Computed values

An As_{O} center in monoclinic HfO2 (O site in a shell of 4 Hf, mean radius 2.20 Å, charge states +4 and +3 with net moments of 1 μB and 0 μB respectively) was studied in DFT-r2SCAN (remark: it has rearranged away from the named sites; one charge is never the lowest (negative U); the host also self-traps holes; such barriers missed their lab check, and real ones can be far lower), where its classical capture barrier from the configuration-coordinate curves (hole capture at charge +3) equals 0.00 eV and its Marcus capture barrier (hole capture at charge +3) equals 0.00 eV.